Calculated properties

Formula; Space group; Case; Theory; Remark; Isotropic ¹⁷O hyperfine coupling a [MHz]; Axial ¹⁷O hyperfine coupling b (A∥ = a + 2b) [MHz]; Quadrupole coupling eQVzz/h of ¹⁷O [MHz]; Net spin on the atom (in its Voronoi cell) [electrons]
HfO2; Pca21; Ta on Hf's site next to Zr on Hf's site, charge -1, spin 1, about C1 symmetry, nucleus: O with 1 Hf at 2.01 Å, 1 Zr at 2.08 Å and 1 Ta at 2.16 Å, 2.16 Å from the atom with the most spin; DD-PBE0 on HSE06 geometries; the electron may be partly the host's own; 1.21; 1.38; 1.83; 0.071